Computed values

RhMg2Si(11-20) surface (space group P63/mmc), 10.4 Å film
functional: DFT-PBEsol
surface energy: 1.45 J m-2

NiAs-type AlP (space group P63/mmc), Pt substituting for Al, 1 in 18
functional: DFT-HSE06
N(E) within ~0.4 eV of E_F: 0.081 states/eV per atom

Pb4Mg3S3Se4 (space group Cm), As at the Se position (site 4 of 4), 1 in 12
functional: DFT-r2SCAN
unit-cell edge length a: 7.002 angstrom
b lattice parameter: 4.040 angstrom
lattice parameter c: 24.07 angstrom
doped-site bond distance d_avg, averaged over the 6 nearest neighbours: 2.861 angstrom
change in cell volume per atom: -0.363 %

In2ZnAg4(100) surface (space group C2/m), 17.4 Å film
functional: BEEF-vdW
surface energy: 0.58 J m-2

AlGa3P3As (space group Pmm2)
functional: DFT-PBEsol
cell volume per atom: 20.8 A^3/atom

SnGeS2Se2 (space group Cm), nanosheet, 4 layers
functional: rev-vdW-DF2
remark: doubtful: the gap is so narrow that the bands may be crossed or inverted
calculated band-gap energy: 0.04 eV

Ni3Pt2CoFe2 (space group P4mm), neutral missing Fe atom (next to 8 Ni and 4 Pt), 32-atom cell
functional: DFT-r2SCAN
average outward relaxation of the first-neighbor shell around the defect: -0.016 angstrom
maximum atomic displacement in the host lattice: 0.039 angstrom

In2Cu2NiRhZr2 (space group P-4m2), neutral missing Ni atom, 32-atom cell
functional: DFT-PBEsol
N(E) within ~0.4 eV of E_F: 0.582 states/eV per atom

Al4NiRh5(110) surface (space group P4/mmm), 4.2 Å film
functional: DFT-r2SCAN
work function Φ: 4.82 eV

L12 Ru3Nb, Lu at the Nb position, 1 in 8
functional: r2SCAN+SOC
N(E) within ~0.4 eV of E_F: 1.109 states/eV per atom

CuY2Ge6(010) surface (space group Amm2), 4.0 Å film
functional: DFT-PBEsol
work function Φ: 4.50 eV

AgHgPS4 (space group Pc), neutral P vacancy, 28-atom cell, from the pure elements
functional: PBEsol+D3
remark: doubtful: it includes the strain energy of another functional's geometry
formation enthalpy: 3.68 eV

HfYP2 (space group R-3m)
functional: DFT-PBEsol
elastic constant C13: 86.29 GPa
elastic constant C33: 191.6 GPa
elastic constant C44: 105.6 GPa
Poisson's ratio (Voigt–Reuss–Hill average): 0.239
polycrystalline longitudinal sound velocity: 5.623 km/s
transverse acoustic velocity v_T in polycrystalline form: 3.292 km/s

Pt4Co(110) surface (space group I4/m), 4.3 Å film
functional: DFT-HSE06
magnetic moment per atom: 0.92 μB/atom

InNiRhZr (space group F-43m), neutral missing Rh atom, 32-atom cell
functional: r2SCAN+rVV10+SOC
N(E) within ~0.4 eV of E_F: 0.714 states/eV per atom

Pt2ZrHfLa2(001) surface (space group Ibam), 9.3 Å film
functional: DFT-PBEsol
work function Φ: 3.07 eV

SnCu2Sc2(110) surface (space group Cmmm), 7.9 Å film
functional: DFT (LDA)
remark: doubtful: it includes the strain energy of another functional's geometry
surface energy: 1.65 J m-2

K6CuSi2O8 (space group P-1)
functional: vdW-DF-C09
maximum local spin moment: 0.487 Bohr magnetons

U4O8BrCl3, nanosheet
functional: DFT-r2SCAN
remark: doubtful
ionization potential: 6.23 eV

RuTaO4 (space group I41md)
functional: r2SCAN+rVV10
magnetic moment per atom: 0.17 μB/atom

Bi2La3Te (space group P-3m1)
functional: DFT-HSE06
calculated band-gap energy: 0.00 eV

BeSr3N2O(110) surface (space group P4/mmm), 7.9 Å film
functional: r2SCAN+rVV10
surface energy: 0.75 J m-2

NiV2S4 (space group P-1), Ti substituting for V, 1 in 10
functional: DFT-PBEsol
N(E) within ~0.4 eV of E_F: 0.692 states/eV per atom

FeCoNiB3 (space group Pm)
functional: DFT-HSE06
N(E) within ~0.4 eV of E_F: 0.219 states/eV per atom
spin polarisation of the electronic states near the Fermi level: -13.47 %
maximum local spin moment: 2.134 Bohr magnetons

Al3Rh(11-20) surface (space group P63/mmc), 4.3 Å film
functional: PBEsol+DMFT
maximum dynamically screened moment of a d shell in the paramagnetic state: 0.021 Bohr magnetons
largest instantaneous d-shell moment m_inst: 1.099 Bohr magnetons
m*/m_band: 1.031

β-GaAgO2(100) surface, 13.6 Å film
functional: optB86b-vdW
remark: doubtful: it includes the strain energy of another functional's geometry
surface energy: 1.01 J m-2

Cd4MgS5 (space group R3m)
functional: DFT-HSE06
calculated E_g (direct): 2.390 eV

Zr2B (space group C2/m)
functional: DFT-r2SCAN
B_0: 127 GPa

Ga4Mn (space group R-3m), Ge at the Mn position, 1 in 6
functional: DFT-r2SCAN
N(E) within ~0.4 eV of E_F: 0.328 states/eV per atom
spin polarisation of the electronic states near the Fermi level: 6.35 %
net μ_spin per cell: 2.041 Bohr magnetons
maximum local spin moment: 2.427 Bohr magnetons

InAgAu2Sb (space group P3m1)
functional: DFT-HSE06
N(E) within ~0.2 eV of E_F: 0.321 states/eV per atom

MoNbS3Se (space group Cm), Bi at the Se position (next to 3 Mo), 1 in 6
functional: HSE12
remark: doubtful
net μ_spin per cell: 1 Bohr magnetons

CoSnMgF6(11-20) surface (space group P312), 8.0 Å film
functional: DFT-r2SCAN
maximum local spin moment: 2.677 Bohr magnetons